crystal	space group	system	method	defect formation energy [eV]
β-LaS2	-	neutral lanthanum monovacancy (V_La), μ_La at the La-rich limit	DFT-r2SCAN	8.62
Cd2ZnSe2S	Cmc21	neutral Zn vacancy, Zn-rich	r2SCAN+rVV10	4.00
o-Mo9Se11	-	neutral molybdenum monovacancy (V_Mo), Wyckoff position 8g (0.19, 0.38, 0.25), Mo-rich limit	DFT-r2SCAN	2.06
L12 PdCu3	-	neutral copper monovacancy (V_Cu), μ_Cu at the Cu-rich limit	DFT-r2SCAN	1.25
Mg3Nb6O11	#164	neutral magnesium monovacancy (V_Mg), 1a site (0, 0, 0), Mg-rich conditions	DFT-r2SCAN	3.41
GdCuO2	#194	neutral gadolinium monovacancy (V_Gd), μ_Gd at the Gd-rich limit	DFT-r2SCAN	10.92
Th8Tc3Te4S	#166	neutral thorium monovacancy (V_Th), 18h site at (0.16, 0.84, 0.1), Th-rich conditions	r2SCAN+rVV10	2.95
BiInTe	Pnma	neutral Te vacancy, Te-rich	r2SCAN+rVV10	2.24
LaB6	#221	neutral boron monovacancy (V_B), μ_B at the B-rich limit	DFT-r2SCAN	3.35
BeZnGe2As4	#82	neutral zinc monovacancy (V_Zn), μ_Zn at the Zn-rich limit	DFT-r2SCAN	2.43
HfZr3O8	P-1	neutral Hf vacancy, Hf-rich	DFT-r2SCAN	15.27
ordered In0.25Ga0.75N	#8	neutral gallium monovacancy (V_Ga), 2a site (0.25, 0, 0.58), Ga-rich conditions	DFT-r2SCAN	6.53